DFT results

Compound & Case & Functional & Remark & Change in s-orbital occupation in the atomic sphere relative to the same atom in the defect-free structure \\
\hline
a-InGaZnO₄ (cooling rate 3 K/ps) & Ga atom (with a share of the trapped electrons; neighbours O at 1.85, 1.88 and 1.96 Å; nearest metal In at 2.64 Å; 2.63 Å from the defect) at interstitial H (charge -1; as a hydroxyl; nearest metals Ga at 2.4 Å, Zn at 2.6 Å, Ga at 2.6 Å, In at 2.7 Å and In at 2.9 Å) & r2SCAN & a learned potential made the glass; metals trap two of the electrons, and in HSE06 such forms are almost never as stable as charge +1; includes a lasting rearrangement of the glass & 0.09 \\